We ran DD-r2SCAN on Si on Hf's site next to Si on Hf's site in HfSiO4 (I41/amd) (in its lowest form at each charge) (remark: not checked against measurements) and found that its lowest principal value of the elastic dipole (positive if it expands the crystal) (charge -2, Fermi level at the valence band top) is 13.5 eV, its middle principal value of the elastic dipole (positive if it expands the crystal) (charge -2, Fermi level at the valence band top) is 15.1 eV and its highest principal value of the elastic dipole (positive if it expands the crystal) (charge -2, Fermi level at the valence band top) is 25.6 eV.
When a pair made of vanadium at the Si position and a Si antisite on the C site in 4H-carborundum (in its lowest form at each charge) is calculated with HSE06 (remark: not checked against measurements), the lowest principal value of the elastic dipole (positive if it expands the crystal) (charge +1, Fermi level at the valence band top) is 7.2 eV, the middle principal value of the elastic dipole (positive if it expands the crystal) (charge +1, Fermi level at the valence band top) is 28.5 eV and the highest principal value of the elastic dipole (positive if it expands the crystal) (charge +1, Fermi level at the valence band top) is 28.5 eV.
When F on O's site next to Ti on Hf's site in HfZrO4 (Pc) (an ordered alloy, in its lowest form at each charge) is calculated with r²SCAN (remark: not checked against measurements), the lowest principal value of the elastic dipole (positive if it expands the crystal) (charge +1, Fermi level at the valence band top) is -9.7 eV, the middle principal value of the elastic dipole (positive if it expands the crystal) (charge +1, Fermi level at the valence band top) is -4.6 eV and the highest principal value of the elastic dipole (positive if it expands the crystal) (charge +1, Fermi level at the valence band top) is -0.6 eV.
We ran HSEsol on Hf_{Y}–Ca_{Y} in cubic yttrium sesquioxide (#206) (in its lowest form at each charge) (remark: the supercell may bias an open shell's anisotropy; not checked against measurements) and found that its lowest principal value of the elastic dipole (positive if it expands the crystal) (charge +1, Fermi level at the valence band top) is -6.9 eV, its middle principal value of the elastic dipole (positive if it expands the crystal) (charge +1, Fermi level at the valence band top) is -3.9 eV and its highest principal value of the elastic dipole (positive if it expands the crystal) (charge +1, Fermi level at the valence band top) is -2.7 eV.